crystal  case  theory  remark  E$_{kin}$ of the slab at 178 fs [eV]
fluorinated monoclinic HfO$_{2}$(-111) at a coverage of 18.3 F nm⁻²  one impact of a neutral 25 eV Ar atom, impact at θ$_{i}$ = 55°, aimed 1.61 Å off F lying 1.2 Å above the top and 1.79 Å off F lying 0.3 Å above the top, slab held at 0 K, depths counted downward from the highest host atom, negative above it  r²SCAN molecular dynamics  one trajectory, not a mean  7.90